Simulation summary

| Crystal | System | Theory | Remark | Result |
|---|---|---|---|---|
| H adatom on F-terminated Si(111), each top Si atom bearing one F | coverage of 0.87 × 10¹⁴ cm⁻² | r2SCAN+rVV10 | an idealized termination; a bond of the surface opens | surface distortion energy 2.06 eV; interaction energy of the deformed adsorbate and surface -3.06 eV; dispersion component of the adsorption energy from the nonlocal correlation functional -0.04 eV; change in zero-point energy upon adsorption 0.21 eV; highest adsorbate harmonic frequency 2128 cm^-1 |
| 2,3-dimethyl-1,3-butadiene adsorbed on hydroxylated α-Al2O3(0001), with 15.3 bridging OH per nm² | non-dissociative adsorption, θ = 0.73 nm⁻² | r2SCAN+rVV10 | - | surface distortion energy 0.02 eV; distortion energy of the adsorbate, E_dist,ads 0.01 eV; interaction energy of the deformed adsorbate and surface -0.73 eV; dispersion component of the adsorption energy from the nonlocal correlation functional -0.37 eV |